DFT results

Q: What does HSE give for LiNaKAs in Pmn2_1?
A: The highest principal lattice thermal conductivity at 300 K from the Peierls–Boltzmann equation with the HSE06 hybrid functional is 1.09 W/(m K).

Task: estimate the r²SCAN result for FeCrB8 in P2_12_12.
Answer: theoretical density 4.43 g/cm3, energy relative to competing phases 13 meV atom⁻¹, atomization energy per atom 5.92 eV/atom and Fermi-level density of states 0.12 per eV per atom

Task: estimate the Meep, on r²SCAN result for Sc12Ni3N12H2 in Immm.
Answer: WGP extinction ratio at 193 nm 32.5 dB and TM transmittance of the wire-grid polarizer at 193 nm 27 %

Task: estimate the r²SCAN result for La3CaTe4 in Pm-3m.
Answer: volume 34 Å³/atom

Q: What does PBEsol with the coupling to phonons give for Ti4ScN5 in I4/mmm?
A: The Sommerfeld coefficient is 14.81 mJ/(mol K²).

Task: estimate the HSE result for NbMn3O8 in P1 (remark: the magnetic order is undecided).
Answer: net spin moment 0.2 μB/atom

Q: What does r²SCAN give for Sr2LaGeN in Pnma?
A: The theoretical density is 5.06 g/cm3, the energy relative to competing phases is 62 meV atom⁻¹ and the atomization energy per atom is 4.18 eV/atom.

Q: What does r²SCAN+rVV10 give for Nb3As2Te2 in R3m?
A: The volume is 21 Å³/atom.